At the r2SCAN+rVV10 level, SnAg₂SrSe₃S in P1 shows an electron effective mass along an axis tilted 2 degrees from [110] of 0.19 m_0, an electron effective mass along an axis tilted 2 degrees from [101] of 0.30 m_0 and an electron effective mass along an axis tilted 2 degrees from [011] of 0.44 m_0.
At the r2SCAN+U+rVV10 level, MoTlBr₆ in P1̄ shows an electron effective mass along an axis tilted 28 degrees from [11̄0] of 0.77 m_0, an electron effective mass along an axis tilted 18 degrees from [110] of 1.2 m_0 and an electron effective mass along an axis tilted 5 degrees from [101̄] of 1.2 m_0.